DFT results

Calculations on the isolated neutral Be–As diatomic system (lowest-energy electronic solution found, vs. two non-interacting atoms) with scalar-relativistic r2SCAN (remark: not checked against measurements) yield a V(r = 1.4 Å) of 4.740 eV, a V(r = 1.5 Å) of 2.242 eV, a V(r = 1.6 Å) of 0.606 eV, a V(r = 1.8 Å) of -0.982 eV and a V(r = 2 Å) of -1.439 eV.